Calculated properties

Crystal, Case, Method, Remark, Result
neutral Si–Ge bond hydrolysis in SiH(OH)2–GeH3 (SiGe cluster model) in water, "3 further explicit waters, in pure water, a second alternative to the lowest path found, associative path", r²SCAN-D4/SMD//B3LYP-D4, this method missed its lab check; ωB97M-V's barriers for Ge and SiGe are far above those from measured etch rates, Gibbs free energy barrier at 25 °C (largest rise from the reactants or any preceding minimum) 74.2 kJ/mol
F⁻-induced scission of the Y–O bond of Y(OH)2(H2O)-OSi(OH)3 (a model cluster for Y silicate) in water, "explicit solvation by 3 further H2O, 1 mol dm⁻³ etchant, mechanism in which the metal first coordinates the new ligand", ωB97M-V/C-PCM//B3LYP-D4, "this method missed its lab check; rough, as its top isn't a saddle; the metal has fewer neighbors than in many solids, so may react far more easily than its film; the metal may hold too few waters; ωB97M-V's barriers on metals are below measured ones; forms with a further bridge, which can be much lower, were left out", Gibbs free energy barrier at 25 °C (largest rise from the reactants or any preceding minimum) 62.2 kJ/mol; log10 of the pseudo-first-order Eyring rate constant per bond in s⁻¹ at 25 °C and 1 mol/L etchant 1.9
aqueous cleavage of the Ge-H bond of GeH(GeH3)2-H (a cluster model of germanium) by water (helped by ethylenediamine), "1 M etchant, 3 more waters treated explicitly, direct channel with no intermediate adduct, distinct from the lowest-lying path found", ωB97M-V/SMD//B3LYP-D4, this method missed its lab check; ωB97M-V's barriers for Ge and SiGe are far above those from measured etch rates, Gibbs free energy barrier at 25 °C (largest rise from the reactants or any preceding minimum) 159.3 kJ/mol
the aqueous cleavage of the Si-O bond of Si((CH2)3NH2)(OH)2-OSiH3 (a cluster model of a low-k film or a silane's monolayer) by HF with H3O⁺, "3 further explicit waters, etchant at 1 mol/L, its parts already together, associative path", r²SCAN-D4/SMD//B3LYP-D4, this method missed its lab check, "Gibbs free energy barrier at 25 °C (largest rise from the reactants or any preceding minimum) 44.1 kJ/mol; log10 k (Eyring, per bond, k in s⁻¹, 25 °C, 1 M preassociated etchant) 5.1"